DFT results

We ran r2SCAN with semicore states on an In atom (bonded to 6 O at 2.13 to 2.27 Å) in amorphous oxide of In and Ga in the atomic ratio 3:1 (non-defective cell, melt-quench realization 8) (remark: such values missed their lab check, which had only other elements; a learned potential made the glass) and found that its ¹¹⁵In NQCC (C_Q) is -172 MHz.

When (10-10) cleavage through a layer of interstitial H in gallium mononitride (GaN) in P63mc, hexagonal (wurtzite phase, H areal density 3.02 nm⁻², i.e. 1 per 2 in-plane primitive cells, no net charge, cleavage between atomic layers separated by 1.84 Å, mixed Ga/N termination on each side) is calculated with DFT-r2SCAN (remark: not checked against measurements), the rigid ΔW_sep per H atom (doped minus pure crystal) is -3.34 eV, the σ_max of the rigid traction–separation curve is 27.7 GPa and the relative change in peak traction with respect to the pure crystal is -25.9 %.

We ran r2SCAN+rVV10 on a short-circuited TiN(111)/Al0.67Sc0.33N(0001)/TiN(111) capacitor with a wurtzite film and Ti-terminated electrodes (8 cation planes thick, ordered alloy with zigzag chains of the rarer cation, rock-salt TiN strained to fit the film, single domain, with Y in place of all the outermost cations at its top interface, polarized toward the top interface, planes counted from the interface that the polarization points away from) (remark: not checked against measurements; the electrode is strained by up to 5.6%; an interface reacted) and found that its out-of-plane polar cation–anion displacement in cation layer 7 is 0.51 Å and its out-of-plane polar cation–anion displacement in cation layer 8 is -0.72 Å.

We ran rev-vdW-DF2 on the reaction 1/3 [CuCl]3(g) + 1/4 (CH3)2NNH2(g) → Cu(s) + 1/4 CH2NH(g) + 1/4 HCN(g) + HCl(g) (remark: this method missed its lab check, putting depositions too far uphill) and found that its electronic energy of reaction is 0.32 eV, its ΔG at 200 °C with each gas at 1 bar is -0.39 eV, its ΔG at 300 °C with each gas at 1 bar is -0.51 eV and its ΔG at 400 °C with each gas at 1 bar is -0.63 eV.

When SiH2Cl2 adsorbed on bare Ni(100) (coverage 1.04 per nm², intact) is calculated with rev-vdW-DF2 (remark: the same calculation in r2SCAN+rVV10 missed its lab check; at best metastable, as a reacted form is lower in r2SCAN+rVV10), the adsorption energy E_ads (negative = exothermic) is -0.52 eV.

We ran rev-vdW-DF2 on Al(N(CH3)2)(iPr-amd) adsorbed on Al/Cu-terminated θ-CuAl2(101) (iPr-amd: N,N'-diisopropylacetamidinate) (remark: this method missed its lab check) and found that its formation energy relative to Al(s), CH4(g), NH3(g) and H2(g) is 5.36 eV.

We ran PW6B95-D3(BJ)//ωB97X-D3(BJ) on the reactant complex (RC) of the protolysis Ga(CH3)2F(g) + HF(g) → Ga(CH3)F2(g) + CH4(g) (multiplicity = 1) (remark: not checked against measurements) and found that its H(298 K) − ΣH(free reactants, 298 K) is -45.8 kJ mol⁻¹.

When a single O adatom on Ru(10-10) is calculated with RPBE (remark: the same calculation in r2SCAN+rVV10 missed its lab check on barriers; the slab's magnetism may be an artefact), the ΔE_hop, easy direction is 0.418 eV.

When an H-occupied O vacancy in amorphous Sn-Zn oxide with Sn:Zn = 1:2 (averaged over sites) is calculated with DFT-HSE06 (remark: a learned potential made the glass; not checked against measurements), the reaction energy per H for filling the vacancy from H2 gas (negative = favorable), charge state 0 when empty and +1 when filled, Fermi level at the CBM is -0.04 eV and the reaction energy per H for filling the vacancy from H2 gas (negative = favorable), charge state +2 when empty and +1 when filled, Fermi level at the CBM is -0.72 eV.

We ran r2SCAN+rVV10//rev-vdW-DF2 on the reaction Ti(CH3)2Cp2* → Ti(CH3)2(Cp)* + (Cp)* on Si-terminated C54-TiSi2(111) precovered with 8.8 Si per nm² (1.82 nm² surface supercell) (remark: the same calculation in rev-vdW-DF2 missed its lab check on clean surfaces' barriers; the search may have missed a lower arrangement of the layer; it binds differently on the clean surface) and found that its TS energy shift, covered minus clean surface, gas-referenced is 0.07 eV.

We ran PBEsol ΔSCF on r2SCAN+rVV10 geometries on a P atom (in a molecule with no bond to the surface; bonded to 3 O and C) of intact adsorbed BuPO3H2 on α-cristobalite SiO2(101) surface with 2.4 OSi(CH3)3 and 2.4 OH groups per nm² (coverage = 0.61/nm2) (remark: its lab check passed, but had no case like this; one of several forms of this termination) and found that its P 2p3/2 core ionization energy (relative to the vacuum level of the surface with no adsorbate, calibrated using one experimental peak) is 137.95 eV.

We ran DD-r2SCAN on a gallium antisite on the phosphorus site in gallium monophosphide (GaP) (net magnetization 1 μB (q = -1), 0 μB (q = -2)) (remark: such values missed their lab check) and found that its energy released on relaxing charge state -1 from the equilibrium geometry of charge state -2 to its own is 0.25 eV, its dimensionless Huang–Rhys coupling constant S for the defect relaxing in charge state -1 from its charge -2 geometry is 12, its effective harmonic phonon energy of the q = -1 potential energy curve in the -1/-2 configuration coordinate diagram is 20 meV, its energy released on relaxing charge state -2 from the equilibrium geometry of charge state -1 to its own is 0.29 eV, its dimensionless Huang–Rhys coupling constant S for the defect relaxing in charge state -2 from its charge -1 geometry is 12 and its effective harmonic phonon energy of the q = -2 potential energy curve in the -1/-2 configuration coordinate diagram is 24 meV.

When a Mo vacancy near the interface of a-HfO2 on single-layer MoS2 (interface 2, 3.1 Å into the single-layer MoS2, bonded to 6 S) is calculated with HSE06+D3(BJ) (remark: one site in one model; a metastable level; the carrier is trapped on other atoms nearby; not converged with the cell's size; this method missed its lab check), the (+1/0) charge transition level above the VBM of monolayer MoS2 is 1.27 eV, the (+1/0) CTL below the CBM of monolayer MoS2 is 0.85 eV, the ε(+1/0) − E_VBM, a-HfO2 is 2.18 eV and the (+1/0) charge transition level below the CBM of amorphous HfO2 is 3.37 eV.

We ran r2SCAN on HSE06 geometries on substitutional vanadium in carbon (C) in Fd-3m, cubic (charge -1, spin 1, about Td symmetry, nucleus: C with 4 C at 1.54 to 1.56 Å, 2.95 Å from the atom with the most spin, mean of 12 alike) and found that its spin-up minus spin-down electron count in the atom's Voronoi cell is 0.002 electrons.

When the etch step (*N)HfF3 + HCl(g) → *NH + HfClF3(g) (HCl breaking the last Hf-N back bond; once the site has reacted with 2 HF; Hf in place of the reacting Si atom; the site also has a dative bond to *NH2) on β-phase Si3N4(0001) with mixed surface termination, 6.0 NH2 plus 6.0 NH per nm² (surface unit cell of 1.50 nm²) is calculated with HSE06-D3(BJ)//r2SCAN+rVV10 (remark: r2SCAN+rVV10 missed its lab check on barriers; a higher saddle may lie on the way), the activation energy E_a, referenced to the adsorbed state is 1.82 eV, the transition-state energy relative to the separated reactants is 0.69 eV, the reverse barrier height referenced to the adsorbed products is 2.19 eV and the largest cumulative energy rise from any state to a later one on the reaction and desorption pathway is 2.27 eV.

We ran transition-state theory on RPBE on a single Al adatom at a close-packed step of fcc Co(100) (remark: the same calculation in r2SCAN+rVV10 missed its lab check on barriers) and found that its Γ_hop per path for step descent at 25 °C is 3.6 s⁻¹, its Γ_hop per path for step descent at 100 °C is 1000 s⁻¹, its Γ_hop per path for step descent at 250 °C is 640000 s⁻¹ and its Γ_hop per path for step descent at 400 °C is 2.3e+07 s⁻¹.